Simulation summary

## Hf2ON2 in Ibca, neutral N vacancy defect
DFT (r2SCAN) results
change in total supercell magnetisation on introducing a vacancy: 1 μ_B

## Y3Si6N11 in P4bm, neutral N vacancy defect
DFT (r2SCAN) results
change in total supercell magnetisation on introducing a vacancy: 1 μ_B

## UMo26 in Im-3m
DFT (r2SCAN) results
density ρ: 10.65 g/cm^3
E_hull (compound itself excluded from the hull): 36 meV per atom
crystal binding energy relative to isolated atoms: 5.59 eV/atom
total DOS at the Fermi energy: 0.60 per eV per atom

## Ta4Co8Ga3Al in I4/mmm
DFT (r2SCAN) results
formation energy from the elements: -0.4 eV/atom

## Li2SiSe3 in Cmc21
r2SCAN+rVV10 results
atomic volume: 23 A^3/atom

## PmAlO3 in I4/mcm
DFT (r2SCAN) results
density ρ: 7.00 g/cm^3
E_hull (compound itself excluded from the hull): 5 meV per atom

## Mg18GeSe6S13 in R-3
DD-RSH-CAM with spin-orbit coupling results
calculated energy gap: 3.1 eV

## CaAs2O6 in P-31m
SCAN results
density ρ: 4.61 g/cm^3

## Fe3Te4 in Fd-3m, (211) surface
DFT (r2SCAN) results
surface energy: 0.4 J m⁻²

## Ce3ZrO8 in Pm-3m
DFT (r2SCAN) results
shear modulus: 84 GPa
Young modulus: 221 GPa

## Li5Ru4O12 in P2/m
hybrid DFT (HSE06) results
calculated energy gap: 1.7 eV

## Mn2FeNiGe2 in P21/m
DFT (r2SCAN) results
maximum magnetic moment on an individual atom: 3.48 μ_B
net magnetization: 1.28 T
Fermi-level spin polarization magnitude: 12 %
energy advantage of parallel spin alignment over the best alternative arrangement: 42 meV per magnetic atom

## Fe3PtB in Pm-3m, (111) surface
DFT (r2SCAN) results
surface energy: 1.6 J m⁻²

## ZrTaSi in I4/mmm
DFT (r2SCAN) results
atomic volume: 18 A^3/atom

## NaAc3GeTe3 in I4132
hybrid DFT (HSE06) results
calculated energy gap: 0.7 eV

## BaSrC3 in P21/m
DFT (r2SCAN) results
formation energy from the elements: -0.1 eV/atom

## CaTi4Sn3O12 in Pmmn
r2SCAN, with faces that a learned potential relaxed and DFT didn't results
energy of formation of a 5 nm nanocrystal based on surface slabs optimised with an ML potential instead of DFT: -2.600 eV/atom

## Ag16Hg7PdGe8S32 in P1
r2SCANh results
formation energy from the elements: -0.3 eV/atom

## T′-La2PdO4
hybrid DFT (HSE06) results
formation energy from the elements: -2.7 eV/atom

## HfCu2Si2 in I4/mmm
MS2 results
net magnetization: 0.0 Bohr magnetons per atom

## FeCoP2 in P21/m
DFT (r2SCAN) results
shear modulus: 143 GPa
Young modulus: 350 GPa

## HfZrRu4Si2 in P4/mmm, (001) surface
DFT (r2SCAN) results
remark: may be polar
surface energy: 2.6 J m⁻²

## Rb2SrF4 in Pbam, (221) surface
r2SCAN+rVV10 results
surface energy: 0.5 J m⁻²

## Ce3PtZrO9 in Fmmm
hybrid DFT (HSE06) results
calculated minimum direct energy gap: 1.94 eV